DFT results

magnesium copper gallium selenide (Mg2CuGaSe4) (No. 121), Cl atom occupying a Se lattice site, 1 in 20
functional: optPBE-vdW
M_tot per cell: 0.925 μB
max. atomic spin moment m_s: 0.242 μB

eulytine (bismuth orthosilicate), Be atom occupying a Si lattice site, 1 in 6
functional: LDA
M_tot per cell: 0.005 μB
max. atomic spin moment m_s: 0.000 μB

Rb3SbF6 (No. 146), Sn atom occupying a Sb lattice site, 1 in 4
functional: r2SCAN
M_tot per cell: 1 μB
max. atomic spin moment m_s: 0.214 μB

gallium aluminum phosphide (Ga2AlP3) (No. 9), neutral Al vacancy defect, 48-atom cell
functional: DD-r2SCANH
remark: doubtful
M_tot per cell: 3 μB

gadolinium orthoaluminate perovskite (No. 62), Ge atom occupying an Al lattice site, 1 in 8
functional: r2SCAN
M_tot per cell: 55 μB
max. atomic spin moment m_s: 6.646 μB

Sr2AsI (No. 166), Bi atom occupying a Sr lattice site, 1 in 14
functional: MS-B86bl
M_tot per cell: 0.999 μB
max. atomic spin moment m_s: 0.148 μB

rubidium cadmium nickel fluoride (Rb2CdNiF6) (No. 225), neutral Rb vacancy defect, 30-atom cell
functional: PBEsol+U
remark: not the ground state; doubtful: the moment doesn't fit the electron count, so bands are partly filled on this k-mesh
M_tot per cell: 6.761 μB
max. atomic spin moment m_s: 1.996 μB

LiSb3O8 (P21/c), Pd substituting for Li, 1 in 4
functional: r2SCAN+D3(BJ)-ATM
remark: doubtful: the moment doesn't fit the electron count, so bands are partly filled on this k-mesh
M_tot per cell: 1.861 μB
max. atomic spin moment m_s: 1.350 μB

potassium barium cobalt hydride (KBaCoH6) (No. 216), Eu atom occupying a K lattice site, 1 in 8
functional: r2SCAN
remark: doubtful
M_tot per cell: 7.25 μB
max. atomic spin moment m_s: 6.532 μB

PbP2O6 (No. 14), neutral interstitial H atom, 72-atom cell
functional: PBEsol
M_tot per cell: 1 μB
max. atomic spin moment m_s: 0.185 μB

ordered W0.25Mo0.75S0.5Se1.5 (No. 25), Fe atom occupying a Mo lattice site (site 2 of 3), 1 in 6
functional: rVV10
M_tot per cell: 2 μB
max. atomic spin moment m_s: 1.899 μB

barytocalcite Ba0.5Ca0.5CO3, B atom occupying a C lattice site (site 2 of 2), 1 in 8
functional: PBEsol
M_tot per cell: 0.987 μB
max. atomic spin moment m_s: 0.205 μB

beta-NaFeO2-type magnesium silicon nitride, Mn atom occupying a Si lattice site, 1 in 8
functional: r2SCAN+rVV10
M_tot per cell: 3 μB
max. atomic spin moment m_s: 2.701 μB

zinc metagermanate ilmenite, Co atom occupying a Zn lattice site, 25% Co
functional: r2SCAN+rVV10
M_tot per cell: 3 μB
max. atomic spin moment m_s: 2.616 μB

L12 Pt3Cr, Ta atom occupying a Cr lattice site, 1 in 8
functional: r2SCAN-L
remark: doubtful
M_tot per cell: 20.63 μB

InAl2P3 (R3), Pb substituting for Al (site 1 of 2), 1 in 16
functional: r2SCAN
M_tot per cell: 1 μB
max. atomic spin moment m_s: 0.176 μB

ordered Cs0.6Li0.4Br (No. 8), S atom occupying a Br lattice site (3-fold site), 1 in 15
functional: PBEsol
M_tot per cell: 1 μB
max. atomic spin moment m_s: 0.538 μB

sodium ruthenium hydride (Na4RuH6) (No. 167), Ir atom occupying a Ru lattice site, 1 in 4
functional: DD-PBE0
remark: doubtful
M_tot per cell: 0.500 μB
max. atomic spin moment m_s: 0.089 μB

rhombohedral lanthanum aluminium oxide, vanadium atom occupying a La lattice site, 1 in 8
functional: r2SCAN
M_tot per cell: 2 μB
max. atomic spin moment m_s: 1.867 μB

Ta-Co-Ag compound Ta4Co7Ag (No. 166), neutral Ta vacancy defect (next to 3 Ag, 9 Co and 4 Ta), 36-atom cell
functional: PBEsol
remark: doubtful: two programs disagree under PBEsol
M_tot per cell: 0.000 μB

CoZnSnO4 (Imma), neutral Co-on-Zn antisite, 28-atom cell
functional: HSE06
M_tot per cell: 15 μB
max. atomic spin moment m_s: 2.678 μB

TeSe2, P atom occupying a Se lattice site in a sheet, 1 in 24
functional: r2SCAN
M_tot per cell: 1 μB
max. atomic spin moment m_s: 0.064 μB

chalcopyrite copper aluminium ditelluride, Co atom occupying an Al lattice site, 1 in 8
functional: r2SCAN
M_tot per cell: 2.003 μB
max. atomic spin moment m_s: 2.175 μB

3R beta-CuCNS (No. 160), vanadium atom occupying a Cu lattice site, 12.5% V
functional: PBEsol+SOC
M_tot per cell: 4.001 μB
max. atomic spin moment m_s: 2.707 μB
max. abs. orbital moment on a single atom: 0.104 μB

ordered VW0.5Mo0.5Te4 (No. 156), Ta atom occupying a Mo lattice site, 1 in 4
functional: rVV10
remark: doubtful: the moment doesn't fit the electron count, so bands are partly filled on this k-mesh
M_tot per cell: 7.473 μB
max. atomic spin moment m_s: 1.038 μB

orthorhombic potassium trifluoromanganate (No. 62), Ni atom occupying a Mn lattice site, 1 in 8
functional: PBEsol
remark: not the ground state; doubtful: the moment doesn't fit the electron count, so bands are partly filled on this k-mesh
M_tot per cell: 36.63 μB
max. atomic spin moment m_s: 4.317 μB

magnesium chromate(VI) (MgCrO4) (No. 12), P atom occupying an O lattice site (site 3 of 5), 1 in 32
functional: r2SCAN+rVV10
M_tot per cell: 3 μB
max. atomic spin moment m_s: 0.813 μB

magnesium nickel oxide (MgNiO2) (No. 47), N atom occupying an O lattice site (next to 4 Mg and 2 Ni), 1 in 24
functional: r2SCAN+rVV10
M_tot per cell: 1 μB
max. atomic spin moment m_s: 1.665 μB

hafnium zirconium chromium nitride (Hf2Zr3CrN6) (No. 164), vanadium atom occupying a Hf lattice site, 1 in 6
functional: HSE12s
M_tot per cell: 10.12 μB
max. atomic spin moment m_s: 2.571 μB

magnesium mercury zinc sulfide (Mg3HgZn2S6) (No. 8), Au atom occupying a Mg lattice site (site 2 of 3), 1 in 9
functional: PBEsol+U
M_tot per cell: 0.998 μB
max. atomic spin moment m_s: 0.257 μB

W6PCl17 (No. 44), neutral native Cl interstitial, 24-atom cell
functional: r2SCAN+D3(BJ)
M_tot per cell: 1 μB
max. atomic spin moment m_s: 0.778 μB

AlSr3O4H (No. 140), neutral Sr vacancy defect (10-fold site), 36-atom cell
functional: PBEsol
remark: doubtful: the moment doesn't fit the electron count, so bands are partly filled on this k-mesh
M_tot per cell: 1.778 μB
max. atomic spin moment m_s: 0.134 μB